tetragonal TaRuGe (P4/nmm, #129) by MACE-MPA-0 (machine-learned potential) => lowest optical phonon at the zone centre (negative if imaginary) 73.24 cm⁻¹
FeCoAl2 (Pmc21) by SevenNet-0 (machine-learned potential) => lowest optical phonon at the zone centre (negative if imaginary) 75.43 cm⁻¹
hexagonal Hf₃P₂S₃ (P6̄2m, #189) by PET-MAD-S 1.6 (machine-learned potential) => lowest optical phonon at the zone centre (negative if imaginary) 51.39 cm⁻¹
monoclinic Cu₂ScAlO₄ (C2/m, #12) by MACE-MPA-0+D3(BJ) (machine-learned potential) => lowest optical phonon at the zone centre (negative if imaginary) 94.29 cm⁻¹
cubic Ge₂ZrTiO₆ (Fm3̄m, #225) by MACE-MPA-0 (machine-learned potential) => lowest optical phonon at the zone centre (negative if imaginary) -250.5 cm⁻¹
cubic RuRhAgAl (F4̄3m, #216) by GGA-PBE => lowest optical phonon at the zone centre (negative if imaginary) 144.3 cm⁻¹
ZrS₂, 2D form, both in-plane lattice constants changed by +1.5% by r2SCAN meta-GGA => lowest optical phonon at the zone centre (negative if imaginary) 152.3 cm⁻¹
orthorhombic NiSi (Pmmn, #59) by GGA-PBE => lowest optical phonon at the zone centre (negative if imaginary) 174.9 cm⁻¹